Calculations on the reaction Si-H + CH3OH → Si-OCH3 + H2 of one molecule with one Si-H bond in amorphous SiC:H with a hydrogen content of 42 at.% (simulation cell Si40C44H60) (cleavage of one typical 1.48 Å bond between the attacked Si (bonded to 1 H, 3 C) and H (bonded to 1 Si)) with r²SCAN+rVV10 (remark: this method missed its lab check on reaction energies; the glass is a bond-switching model) yield an overall reaction energy from the separated molecule and glass to the reacted glass and gaseous by-product (negative if exothermic) of 0.04 eV. Calculations on the reaction O-H* + O-Cu(acac)* → (O)2Cu* + Hacac (later ligand exchange; following O-H* + Cu(acac)2 → O-Cu(acac)* + Hacac; the grafted Cu is bonded to one O and one OH of the surface) on OH-covered a-SiO2 with 4.1 OH nm⁻² (surface cell area 1.45 nm²) with rev-vdW-DF2//r²SCAN+rVV10 (remark: not checked against measurements; may be largely strain; one patch of a glass that a learned potential made) yield a ΔE to the non-interacting products (reaction energy) of 1.69 eV, a ΔE_r to the adsorbed product state, prior to desorption of 0.77 eV and a ΔE_des of the gaseous product of 0.92 eV. Calculations on the etch step ClF3(g) → ClF (near the surface, with no covalent bond to it) + 2 F (each on 1 Ru) (ClF3 breaking its Cl-F bond) on RuO2 (110) surface, no adsorbates (surface unit cell of 1.18 nm²) with r²SCAN+rVV10 (remark: not checked against measurements; r2SCAN+rVV10's magnetism here may be an artefact) yield a reaction energy referenced to the separated reactants of -4.69 eV. Calculations on the reaction F* + H* → HF(g) (recombinative desorption) at the two atoms of one dimer (Ge-F and Sn-H) on Ge(001)-(2×1):H surface, apart from the reacting sites (surface cell area 2.56 nm²) with rev-vdW-DF2//r²SCAN+rVV10 (remark: not checked against measurements) yield a ΔE to the non-interacting products (reaction energy) of 1.00 eV, a ΔE_r to the adsorbed product state, prior to desorption of 0.82 eV and a ΔE_des of the gaseous product of 0.18 eV. Calculations on the reaction SiH2* → SiH* + H* on Ir(100) with r²SCAN+rVV10//rev-vdW-DF2 (remark: not checked against measurements) yield a reaction energy at infinite separation of the adsorbed species of -1.97 eV. Calculations on the reaction CHCHCCC* → C2H2* + CCC* on Co/Si-terminated CoSi2(110) with optB88-vdW//rev-vdW-DF2 (remark: not checked against measurements) yield a reaction energy at infinite separation of the adsorbed species of 1.10 eV. Calculations on the reaction Al(C2H5)2(Cp)* → Al(C2H5)2* + (Cp)* on Al-terminated NiAl(100) with r²SCAN+rVV10//rev-vdW-DF2 (remark: this method puts whole depositions too far uphill; an adsorbate's ring lies on the surface, and has nearly left its metal) yield a reaction energy at infinite separation of the adsorbed species of -0.66 eV. With RPBE//rev-vdW-DF2, we obtain for SiBr(CH3)2* → SiBrCH3* + CH3* on W(110) (remark: not checked against measurements) a reaction energy at infinite separation of the adsorbed species of 0.25 eV. With optB88-vdW//rev-vdW-DF2, we obtain for bond cleavage in adsorbed SiClF yielding SiCl* + F* on the Mo/Si termination of tetragonal MoSi2(110) (remark: not checked against measurements) a reaction energy at infinite separation of the adsorbed species of 0.34 eV. With r²SCAN+rVV10//rev-vdW-DF2, we obtain for *MoOBr3 → *MoOBr2 + *Br on Mo5Si3(110) (Si-terminated) (remark: this method puts whole depositions too far uphill) a reaction energy at infinite separation of the adsorbed species of -0.96 eV. With HSE06-D3(BJ)//r²SCAN+rVV10, we obtain for the etch step *OH + *OH → *O + H2O(g) (H2O forming from OH and a neighbouring OH; once the site has reacted with 2 HBr) on clean rutile SnO2(110) surface (1.29 nm² supercell) (remark: not checked against measurements; sensitive to the slab's thickness; the initial surface may have a lower form) a reaction energy E_rxn with the separated products as the final state of 2.45 eV and an energy change to the adsorbed products prior to desorption of 1.69 eV. Calculations on the surface reaction CH3CH2I* → CH3CHI* + H* over Ru(0001) in the presence of 2.5 adsorbed acac groups per nm² (1.59 nm² cell, acac: acetylacetonate) with RPBE//rev-vdW-DF2 (remark: not checked against measurements) yield a reaction energy at infinite separation of the adsorbed species of 0.06 eV.